First-principles data

Within ωB97M-V//ωB97X-D3(BJ), the gas-phase oxidative addition of GeH4 to Ir(acac)(CO)2 to give IrH(GeH3)(acac)(CO)2 (acac: acetylacetonate) (remark: this method missed its lab check on transition metals' reaction enthalpies) is found to have a ΔH_rxn at 298 K of -39.7 kJ/mol, a reaction free energy ΔG at 100 °C and 1 bar of 10.8 kJ/mol, a reaction free energy ΔG at 200 °C and 1 bar of 25.0 kJ/mol, a reaction free energy ΔG at 300 °C and 1 bar of 39.1 kJ/mol and a reaction free energy ΔG at 400 °C and 1 bar of 53.1 kJ/mol.
Within HSE06, In on Ga's site next to a vacancy of Ga in wurtzite GaN (space group P63mc) (charge 0, spin 3/2, about Cs symmetry, nucleus: Ga with 4 N at 1.93 to 1.94 Å, 1.94 Å from the atom with the most spin) (remark: the isotropic part lacks core polarization) is found to have an A_iso(⁶⁹Ga) of -32.2 MHz and a b(⁶⁹Ga) (axial hf term, A∥ = a + 2b) of 1.10 MHz.